{"formula": "perovskite-type CaTiO3 with 1 Mg on the Ti sublattice and 1 vacancy on the O sublattice per 8 formula units", "case": "lowest-energy configuration found, zero stress, space group P1", "xc": "HSE06 on r2SCAN+rVV10 geometries", "remark": "not checked against measurements", "theoretical E_gap [eV]": 3.89}
{"formula": "Mo(110) with adsorbed cyclo-CCCHCHCH", "xc": "optB88-vdW//rev-vdW-DF2", "remark": "the same calculation in rev-vdW-DF2 missed its lab check", "reaction energy of formation from gaseous CH4 and gaseous H2 [eV]": 4.18}
{"formula": "amorphous In-Ga-Zn oxide (In:Ga:Zn = 5:1:3)", "case": "O atom (bonded to 3 In and 1 Zn; 3.39 Å from the defect) at an O vacancy (charge 0; the missing O was bonded to 3 In and 1 Zn; nearest metals In at 1.7 Å, In at 1.8 Å, In at 2.7 Å, Zn at 2.7 Å and In at 3.6 Å)", "xc": "r2SCAN meta-GGA", "remark": "such values missed their lab check; a learned potential made the glass; the sign means little, as η is near 1", "C_Q(¹⁷O) [MHz]": 2.23, "asymmetry ηQ of the quadrupole coupling tensor": 0.93}
{"formula": "F_O in amorphous In-Ga-Zn-O (In:Ga:Zn = 2:3:1)", "case": "fluorine incorporated as fluoride, binding three indium atoms at 2.21, 2.27 and 2.27 Å, defect charge +1", "xc": "r2SCAN meta-GGA", "remark": "a learned potential made the glass", "highest harmonic vibrational frequency of the defect atoms (host fixed) [cm-1]": 335, "net Bader charge of that fluorine atom [e]": -0.79}
{"formula": "Rh_2/α-cristobalite SiO2(101), F coverage 4.9 per nm²", "case": "most stable configuration found, no reaction with the surface", "xc": "HSE06+D3(BJ)//r2SCAN+rVV10", "remark": "the same calculation in r2SCAN+rVV10 missed its lab check; rests on an intact structure that is metastable against reacting with the surface; the flat form isn't level", "cluster binding energy per atom with respect to atoms in vacuum (> 0 if bound) [eV]": 1.16}
{"formula": "[Ce(H2O)8]³⁺ + C2H3O2⁻ ⇌ [Ce(C2H3O2)(H2O)7]²⁺ + H2O in water", "case": "ligand, in any protonation state: acetate", "xc": "ωB97M-V/SMD//B3LYP-D4 with 12 explicit outer waters", "remark": "this method missed its lab check; the method's mean absolute error on like measurements is 1.8 log units", "log K for binding at 25 °C": 2.9, "ΔrG° at 25 °C [kJ mol⁻¹]": -16.6}
{"formula": "breaking of the Si-O bond in a cluster model of SiO2, Si(OSiH3)(OH)2-OSiH3, on reaction with HF in the aqueous phase", "case": "1 further explicit water, etchant at 1 mol/L, associative path", "xc": "ωB97M-V/SMD//B3LYP-D4", "remark": "this method missed its lab check", "ΔG‡(25 °C, largest rise from reactants or any earlier minimum) [kJ mol⁻¹]": 77.7, "common logarithm of the transition-state theory (TST) rate per bond per second in 1 molar etchant at 25 °C": -0.8, "log_10 of the per-bond second-order Eyring rate constant (M⁻¹ s⁻¹) at 25 °C in the dilute limit": -0.8}
{"formula": "amorphous Ga-Zn oxide (Ga:Zn = 5:1)", "case": "H atom (neighbours Ga at 1.65 Å (which has 3 O), Ga at 1.97 Å (4 O); nearest O at 2.53 and 2.53 Å) at an O vacancy holding one H (charge 0; as H on metal; the missing O was bonded to 2 Ga and 1 Zn; nearest metals Ga at 1.8 Å, Zn at 2.0 Å, Ga at 2.2 Å, Ga at 2.6 Å and Ga at 2.8 Å)", "xc": "HSE06 on r2SCAN geometries", "remark": "a learned potential made the glass; this form is never the stable one in HSE06", "integrated s spin density within the atom's PAW sphere [electrons]": 0.029}
{"formula": "polar orthorhombic (Pca21) Hf0.5Zr0.5O2 with Ce on 18.8% of the cation sites", "case": "stress-free, one quasi-random Hf13Zr13Ce6O64 cell, single domain, axis 1 the long one and 3 along the polarization as counted from fluorite", "xc": "r2SCAN meta-GGA", "remark": "not checked against measurements", "piezoelectric coefficient d33 [pm/V]": -1.8, "piezoelectric coefficient d31 [pm/V]": -2.9, "piezoelectric coefficient d32 [pm/V]": -2.1, "piezoelectric coefficient d15 [pm/V]": -2.4, "piezoelectric coefficient d24 [pm/V]": 8.7, "film piezoelectric modulus d33,f under substrate clamping, along c [pm/V]": -3.43}
{"formula": "protolytic equilibrium [TaF4(OH)(H2O)] ⇌ [TaF4(OH)2]⁻ + H⁺ in aqueous medium", "xc": "ωB97M-V/C-PCM//B3LYP-D4 with no outer waters and a literature proton hydration energy", "remark": "the same calculation in ωB97M-V/SMD missed its lab check", "ionisation constant pKa at 25 °C": -5.5}
{"formula": "monoclinic ZrO2(-111), hydroxylated (4.5 bridging OH per nm²)", "case": "reaction O-H* + Ru(tmm)(CO)3 → O-Ru(CO)3(tmm·H)* (Ru(tmm)(CO)3 = tricarbonyl(trimethylenemethane)ruthenium) at a full inhibitor layer of butanethiol (bound by BuSH + OH* → C4H9S* + H2O; 3.0 per nm²), less one molecule per cell,, A = 1.33 nm² per cell", "xc": "r2SCAN+rVV10", "remark": "not checked against measurements; an unconfirmed saddle", "TS energy relative to separated reactants [eV]": 0.64, "barrier height measured from the adsorbed state [eV]": 1.60, "ΔETS, inhibited minus uninhibited surface, each at its best site [eV]": 0.41}
{"formula": "H-passivated Si(001)-(2×1)", "case": "reaction H* + H* → H2(g) (recombinative desorption) at the two atoms of one dimer (Si-H and Sn-H), A = 2.36 nm² per surface cell", "xc": "r2SCAN+rVV10", "remark": "the surface rearranged as it relaxed", "R(H-H) in the transition-state geometry, new bond [Å]": 1.05, "TS bond length of the Si–H bond that is cleaved [Å]": 1.63, "TS bond length of the Sn–H bond that is cleaved [Å]": 2.44, "lower bound on the TS imaginary frequency [cm-1]": 942}